compound & system & method & remark & result \\
\hline
CF$_{2}$ on clean α-Al$_{2}$O$_{3}$(1$\bar{1}$02) & molecular adsorption, coverage 0.82 nm⁻² & r2SCAN+rVV10 & at best metastable, as a reacted form is lower in r2SCAN+rVV10; a bond of the surface opens & shortest bond from adsorbate C to surface Al 1.98 Å; shortest bond from adsorbate C to surface O 1.42 Å; largest change in C-F bond length on adsorption 0.074 Å \\
CH$_{3}$N(CH$_{3}$)CHCH$_{2}$* on Al-terminated Ni$_{2}$Al$_{3}$(10$\bar{1}$1) & - & rev-vdW-DF2 & - & shortest bond from adsorbate C to surface Al 2.04 Å; shortest bond from adsorbate N to surface Al 2.11 Å; C-C bond length within the adsorbate 1.54 Å; longest C-N bond length within the adsorbate 1.55 Å \\